Calculations on dissociative electron attachment to gas-phase AsF5 yielding AsF4⁻ + F with r2SCAN-D4//ωB97X-D3(BJ) (remark: not checked against measurements) yield a thermochemical onset at 0 K of -0.01 eV.

Calculations on the dipolar dissociation (DD) channel e + H3PO3 → H⁻ + [HOPHO2]⁺ + e (gas phase, rearranged cation) (parent molecule: phosphonic acid) with CCSD(T)//ωB97X-D3(BJ) (remark: not checked against measurements) yield a thermochemical onset at 0 K of 11.31 eV.

Calculations on the gas-phase ion-pair formation e⁻ + In(C5Me5)Me2 → InMe2⁺ + C5Me5⁻ + e⁻ with r2SCAN-D4//ωB97X-D3(BJ) (remark: not checked against measurements) yield a thermochemical onset at 0 K of 6.82 eV.

With B2GP-PLYP-D3(BJ)//ωB97X-D3(BJ), we obtain for the gas-phase ion-pair formation e⁻ + InMe3(py) → InMe2(py)⁺ + CH3⁻ + e⁻ (py: pyridine) (remark: not checked against measurements) a thermochemical onset at 0 K of 7.48 eV.

With PBE0-D3(BJ)//ωB97X-D3(BJ), we obtain for the gas-phase reaction e + MoHCl2 → MoHCl⁺ + Cl + 2e with rearrangement of the fragment ion (remark: not checked against measurements) a thermochemical onset at 0 K of 12.02 eV.

Calculations on the gas-phase dissociative ionization e⁻ + MoOCl(NEtMe) → MoO(NEtMe) + Cl⁺ + 2 e⁻ with r2SCAN-D4//ωB97X-D3(BJ) (remark: not checked against measurements; a ground state's spin is unsure) yield a thermochemical onset at 0 K of 17.48 eV.

With ωB97M-V//ωB97X-D3(BJ), we obtain for the gas-phase dissociative electron attachment e⁻ + Nb(OEt)4 → Nb(OEt)3⁻ + OEt (remark: not checked against measurements; a structure keeps a stray imaginary mode) a thermochemical onset at 0 K of 3.74 eV.

With B2GP-PLYP-D3(BJ)//ωB97X-D3(BJ), we obtain for dissociative electron ionisation of isolated Zn(NCO) (products: Zn, NCO⁺, 2 e⁻) (remark: not checked against measurements) a thermochemical onset at 0 K of 13.78 eV.

Calculations on the gas-phase dissociative electron attachment e⁻ + GaCl2(OiPr) → GaCl(OiPr) + Cl⁻ with PBE0-D3(BJ)//ωB97X-D3(BJ) (remark: not checked against measurements) yield a thermochemical onset at 0 K of 0.61 eV.

With CCSD(T)//ωB97X-D3(BJ), we obtain for the gas-phase dissociative ionization e⁻ + AlMe2(nBu) → AlMe(nBu)⁺ + CH3 + 2 e⁻ (remark: not checked against measurements) a thermochemical onset at 0 K of 9.22 eV.

Calculations on the gas-phase dissociative electron attachment e⁻ + ZrCl(OMe)3 → Zr(OMe)3 + Cl⁻ with B2GP-PLYP-D3(BJ)//ωB97X-D3(BJ) (remark: not checked against measurements) yield a thermochemical onset at 0 K of 1.71 eV.

With PBE0-D3(BJ)//ωB97X-D3(BJ), we obtain for the gas-phase dissociative ionization e⁻ + Ta(NtBu)(NEt2) → Ta(NEt2)⁺ (rearranged) + NtBu + 2 e⁻ (remark: not checked against measurements; a ground state's spin is unsure) a thermochemical onset at 0 K of 11.96 eV.

Calculations on the gas-phase dissociative ionization e⁻ + SiBrI2 → SiI2⁺ + Br + 2 e⁻ with CCSD(T)//ωB97X-D3(BJ) (remark: not checked against measurements) yield a thermochemical onset at 0 K of 10.88 eV.

Calculations on the gas-phase dissociative ionization e⁻ + SnOCl → SnO⁺ + Cl + 2 e⁻ with r2SCAN-D4//ωB97X-D3(BJ) (remark: not checked against measurements) yield a thermochemical onset at 0 K of 11.68 eV.

Calculations on the gas-phase dissociative ionization e⁻ + ZnH(hmds) → Zn(hmds) + H⁺ + 2 e⁻ (hmds: bis(trimethylsilyl)amido) with r2SCAN-D4//ωB97X-D3(BJ) (remark: not checked against measurements) yield a thermochemical onset at 0 K of 17.03 eV.

With PBE0-D3(BJ)//ωB97X-D3(BJ), we obtain for the gas-phase dissociative electron attachment e⁻ + AuCl(NH3) → Au(NH3) + Cl⁻ (remark: not checked against measurements) a thermochemical onset at 0 K of 0.84 eV.

Calculations on the gas-phase dissociative ionization e⁻ + Ge(OEt) → Ge⁺ + OEt + 2 e⁻ with B2GP-PLYP-D3(BJ)//ωB97X-D3(BJ) (remark: not checked against measurements; a structure keeps a stray imaginary mode) yield a thermochemical onset at 0 K of 11.47 eV.

With ωB97M-V//ωB97X-D3(BJ), we obtain for the gas-phase dissociative ionization e⁻ + V(NEtMe) → V⁺ + NEtMe + 2 e⁻ (remark: not checked against measurements; unsure, as CCSD(T) disagrees) a thermochemical onset at 0 K of 9.37 eV.

With r2SCAN-D4//ωB97X-D3(BJ), we obtain for the gas-phase dissociative electron attachment e⁻ + AsH2Me → AsH2 + CH3⁻ (remark: not checked against measurements) a thermochemical onset at 0 K of 2.57 eV.

Calculations on the gas-phase dissociative ionization e⁻ + HfCpMe2 → HfMe2⁺ + Cp + 2 e⁻ with CCSD(T)//ωB97X-D3(BJ) (remark: not checked against measurements) yield a thermochemical onset at 0 K of 10.98 eV.

With PBE0-D3(BJ)//ωB97X-D3(BJ), we obtain for the gas-phase EI fragmentation InCl3(AsH3) + e⁻ → [InCl2(AsH3)]⁺ + Cl + 2e⁻ (remark: not checked against measurements) a thermochemical onset at 0 K of 10.85 eV.

Calculations on the gas-phase dissociative ionization e⁻ + HiPr-fmd → (CH3)2CHNCHNH⁺ (rearranged) + iPr + 2 e⁻ (parent molecule: N,N'-diisopropylformamidine) with ωB97M-V//ωB97X-D3(BJ) yield a thermochemical onset at 0 K of 9.21 eV.

Calculations on the gas-phase dissociative electron attachment e⁻ + MoCpBr → MoCp⁻ + Br with PBE0-D3(BJ)//ωB97X-D3(BJ) (remark: not checked against measurements) yield a thermochemical onset at 0 K of 3.71 eV.

With ωB97M-V//ωB97X-D3(BJ), we obtain for dissociative electron attachment to gas-phase WHCl3 yielding WCl3⁻ + H (remark: not checked against measurements) a thermochemical onset at 0 K of 0.98 eV.